DFT results

- LiCo6P4 [P-6m2]: PBE net magnetic moment 0.00 μB per atom